| Compound | Space group | System | Functional | Remark | Surface energy [J/m²] | experimental value |
|---|---|---|---|---|---|---|
| HfPdGa$_{2}$ (100) surface | Pnma | 9.8-Å-thick slab | rev-vdW-DF2 | doubtful: it includes the strain energy of another functional's geometry | 1.9 | - |
| EuPdP (11$\bar{2}$0) surface | P6$_{3}$/mmc | 6.2-Å-thick slab | r²SCAN | - | 1.3 | - |
| MgRuCoGe (110) surface | F$\bar{4}$3m | 14.6-Å-thick slab | GGA-PBEsol | - | 1.8 | - |
| SrHOI (11$\bar{2}$0) surface | P6$_{3}$mc | 4.2-Å-thick slab | r²SCAN | - | 0.3 | - |
| TaCo$_{5}$Al$_{4}$ (110) surface | P4/mmm | 7.9-Å-thick slab | GGA-PBEsol | - | 2.5 | - |
| NiAs-type cobalt monoantimonide (11$\bar{2}$0) surface | - | 5.7-Å-thick slab | HISS | doubtful: it includes the strain energy of another functional's geometry | 0.1 | - |
| PtAg$_{3}$ (010) surface | C2/m | 8.5-Å-thick slab | EAM (force field) | - | 1.4 | - |
| VAgAl$_{2}$ (110) surface | P4/mmm | 9.7-Å-thick slab | GGA-PBEsol | - | 1.6 | - |
| cadmium monoxide (10$\bar{1}$0) surface | P6$_{3}$/mmc | 10.0-Å-thick slab | HSE | - | 0.8 | CdO (Fm-3m): mean surface energy 0.5 J/m² (rough surface enthalpy from heat of dissolution of powder, heat of solution calorimetry) |
| CoSn$_{4}$ (110) surface | Ccce | 5.4-Å-thick slab | HSEsol | doubtful: it includes the strain energy of another functional's geometry | 0.6 | - |
| Mg2GeO4 | Pbam | (010) surface, 13.5 Å film | GGA-PBEsol | - | 1.4 | - |
| Y3PTe2 | P-3m1 | (10-10) surface, 10.7 Å film | r²SCAN | - | 1.1 | - |